Simulation summary

We ran r2SCAN on NaCa2InF8 [Pmmm] and found that its In 5s orbital occupancy per atom is 0.4, its DOS-weighted average of E − E_VBM over occupied In 5s states is -5.13 eV, its In 5p orbital occupancy per atom is 0.5, its DOS-weighted average of E − E_VBM over occupied In 5p states is -3.65 eV, its F 2p orbital occupancy per atom is 5.7 and its DOS-weighted average of E − E_VBM over occupied F 2p states is -2.03 eV.
When Cs4RbAu2H [C2/m] is calculated with r2SCAN, the Bader partial charge averaged over Cs sites is 0.61 e, the Bader partial charge averaged over Rb sites is 0.55 e, the Bader partial charge averaged over Au sites is -1.05 e and the Bader partial charge averaged over H sites is -0.78 e.